* a-HfO2 with a surface OH coverage of 6.7 per nm², full inhibitor layer of (dimethylamino)dimethyl(3,3,3-trifluoropropyl)silane (bound by SiMe2(C2H4CF3)(NMe2) + H* → SiC5H10F3* + C2H7N), lateral cell area 1.19 nm², 1.7 molecules per square nanometre: rev-vdW-DF2//r2SCAN+rVV10 (remark: r2SCAN+rVV10 missed its lab check on layers' densities and losses; one patch of a glass that a learned potential made) average energy change of the reaction per molecule -1.07 eV
* bare (110) face of tungsten, full inhibitor layer of (dimethylamino)dimethyl(3,3,3-trifluoropropyl)silane (bound by SiMe2(C2H4CF3)(NMe2) → SiC6H13NF3* + CH3*), lateral cell area 1.48 nm², 1.3 molecules per square nanometre: RPBE//r2SCAN+rVV10 (remark: r2SCAN+rVV10 missed its lab check on layers' densities and losses; this form may be reached only by further steps) average energy change of the reaction per molecule -0.17 eV
* bare (110) face of molybdenum, full inhibitor layer of (dimethylamino)dimethyl(3,3,3-trifluoropropyl)silane (bound by SiMe2(C2H4CF3)(NMe2) → SiC7H15NF3* + ½ H2), lateral cell area 1.54 nm², 2.0 molecules per square nanometre: RPBE//r2SCAN+rVV10 (remark: r2SCAN+rVV10 missed its lab check on layers' densities and losses) average energy change of the reaction per molecule 0.95 eV
* bare TiN(100), full inhibitor layer of iodoethane (bound by EtI → C2H5* + I*), 1.78 nm² cell, 1.7 molecules per nm²: rev-vdW-DF2//r2SCAN+rVV10 (remark: r2SCAN+rVV10 missed its lab check on layers' densities and losses; its electronic state is in doubt) average energy change of the reaction per molecule -1.66 eV
* GaN(0001) with three OH and one H2O per four surface Ga atoms, full inhibitor layer of butanethiol (bound by BuSH + OH* → C4H9S* + H2O), lateral cell area 1.05 nm², 2.9 molecules per square nanometre: HSE06-D3(BJ)//r2SCAN+rVV10 (remark: r2SCAN+rVV10 missed its lab check on layers' densities and losses; another form might fill its gaps; the slab has a lower form; this layer may not form) average energy change of the reaction per molecule -0.28 eV
* bare TaN(100) (cubic, distorted), full inhibitor layer of 3-hexyne (bound by hexyne → C6H9* + ½ H2), lateral cell area 1.54 nm², 3.2 molecules per square nanometre: rev-vdW-DF2//r2SCAN+rVV10 (remark: r2SCAN+rVV10 missed its lab check on layers' densities and losses; its electronic state is in doubt) average energy change of the reaction per molecule -1.79 eV
* bare Cu(111), full inhibitor layer of CF3C2H4SH (bound by CF3C2H4SH → C3H4SF3* + ½ H2), 1.48 nm² cell, 6.1 molecules per nm²: r2SCAN+rVV10 (remark: this method missed its lab check on layers' densities and losses) average energy change of the reaction per molecule -1.46 eV
* bare Ru(0001), full inhibitor layer of pinacolborane (bound by HBpin → BC6H12O2* + ½ H2), 1.57 nm² cell, 2.5 molecules per nm²: optB88-vdW//r2SCAN+rVV10 (remark: r2SCAN+rVV10 missed its lab check on layers' densities and losses) average energy change of the reaction per molecule -1.26 eV
* wurtzite CoO(0001) with 5.7 bridging OH per nm² (a model of cobalt's native oxide), full inhibitor layer of bis(dimethylamino)dimethylsilane (bound by SiMe2(NMe2)2 + H* → SiC4H12N* + C2H7N), 1.40 nm² cell, 2.8 molecules per nm²: r2SCAN+rVV10 (remark: this method missed its lab check on layers' densities and losses; this form may be reached only by further steps) average energy change of the reaction per molecule -1.17 eV
* Si0.5Ge0.5(100) with OH on each dimer's Si and H on its Ge, on alternate sides of the row, full inhibitor layer of aniline (bound by aniline → C6H6N* + H*, opening a bond of the surface), lateral cell area 1.22 nm², 3.3 molecules per square nanometre: ωB97M-V//r2SCAN+rVV10 (remark: r2SCAN+rVV10 missed its lab check on layers' densities and losses; this layer may not form) average energy change of the reaction per molecule -0.81 eV